In3P2As in P-3m1, uniaxial ε_[0001] = +1%, ε⊥ = 0 / r2SCAN meta-GGA / mean distance to the closest neighbouring atom: 2.765 angstrom / shortest P–neighbor distance in the first coordination shell: 2.741 angstrom / distance from phosphorus to the furthest atom in its first coordination sphere: 2.774 angstrom
Ga3AlP3Sb in Amm2, in the Ga3AlP3As lattice / r2SCAN meta-GGA / mean distance to the closest neighbouring atom: 2.351 angstrom / average distance from the Sb site to its 4 nearest neighbors: 2.507 angstrom